With PBEsol on HSE06 geometries, we obtain for a N dopant on an O site adjacent to a P dopant on a Si site in α-quartz SiO₂ (charge -1, spin 1/2, about C1 symmetry, nucleus: Si with 4 O at 1.60 to 1.62 Å, 2.99 Å from the atom with the most spin) (remark: this charge is never the stable one; the isotropic part lacks core polarization) a ²⁹Si isotropic hyperfine coupling constant of 7.60 MHz and an axial component b of the ²⁹Si hyperfine tensor (A∥ = a + 2b) of 0.59 MHz. Calculations on an interstitial C atom in β-Si₃N₄ (space group P6₃/m) (charge +1, spin 1/2, about C1 symmetry, nucleus: Si with 4 N at 1.71 to 1.89 Å, 2.74 Å from the atom with the most spin) with HSE06 (remark: the isotropic part lacks core polarization) yield a ²⁹Si isotropic hyperfine coupling constant of -52.2 MHz and an axial component b of the ²⁹Si hyperfine tensor (A∥ = a + 2b) of -2.73 MHz. With PBEsol on HSE06 geometries, we obtain for an interstitial H atom in zircon-type HfSiO₄ (charge 0, spin 1/2, about C2 symmetry, nucleus: Si with 4 O at 1.63 to 1.64 Å, 1.91 Å from the atom with the most spin, mean of 2 alike) (remark: this charge is never the stable one; the isotropic part lacks core polarization) a ²⁹Si isotropic hyperfine coupling constant of 16.8 MHz and an axial component b of the ²⁹Si hyperfine tensor (A∥ = a + 2b) of -1.94 MHz. With HSE06, we obtain for interstitial Ru in diamond cubic Si (space group Fd-3m) (charge 0, spin 1, about Td symmetry, nucleus: Si with 4 Si at 2.33 to 2.39 Å and 1 Ru at 2.44 Å, 2.44 Å from the atom with the most spin, mean of 4 alike) (remark: the isotropic part lacks core polarization) a ²⁹Si isotropic hyperfine coupling constant of -8.16 MHz and an axial component b of the ²⁹Si hyperfine tensor (A∥ = a + 2b) of 4.08 MHz. With DD-PBE0 on HSE06 geometries, we obtain for a C-on-Si antisite adjacent to a vacancy on the Si sublattice in 4H-SiC (space group P6₃mc) (4H polytype, charge -1, spin 3/2, on the hexagonal site of Si and the quasi-cubic site of Si, about Cs symmetry, nucleus: Si with 4 C at 1.87 to 1.92 Å, 1.88 Å from the atom with the most spin, mean of 2 alike) (remark: the isotropic part lacks core polarization) a ²⁹Si isotropic hyperfine coupling constant of 11.2 MHz and an axial component b of the ²⁹Si hyperfine tensor (A∥ = a + 2b) of 0.24 MHz. With PBEsol on HSE06 geometries, we obtain for a C dopant on a N site in Si₂N₂O (space group Cmc2₁) (charge 0, spin 1/2, about C1 symmetry, nucleus: Si with 1 O at 1.62 Å, 2 N at 1.72 to 1.73 Å and 1 C at 1.81 Å, 1.81 Å from the atom with the most spin) (remark: the isotropic part lacks core polarization) a ²⁹Si isotropic hyperfine coupling constant of 28.3 MHz and an axial component b of the ²⁹Si hyperfine tensor (A∥ = a + 2b) of -1.10 MHz. With HSE06, we obtain for a P dopant on a Ge site adjacent to a vacancy on the Si sublattice in zinc-blende SiGe (an ordered alloy, charge 0, spin 1/2, about Cs symmetry, nucleus: Si with 4 Ge at 2.40 Å, 6.08 Å from the atom with the most spin) (remark: the isotropic part lacks core polarization) a ²⁹Si isotropic hyperfine coupling constant of -11.8 MHz and an axial component b of the ²⁹Si hyperfine tensor (A∥ = a + 2b) of -2.09 MHz.